Simulation summary

At the ωB97X-D3(BJ) level, the gas-phase ligand-exchange reaction MoBr<sub>4</sub> + AlI<sub>3</sub> → MoBr<sub>3</sub>I + AlBrI<sub>2</sub> shows a length of the reacting Mo–Br bond in the first reactant of 2.36 Å, a Mayer bond order of the reacting Mo-Br bond in the first reactant of 1.17, a Hirshfeld stockholder charge of the first reactant's molybdenum atom of 0.49 e, a d(Al–I) of the reacting bond in the second reactant of 2.43 Å, a Mayer bond order (MBO) of the reactive Al–I bond in the second reactant of 1.29 and a Hirshfeld charge on Al in the second reactant of 0.35 e.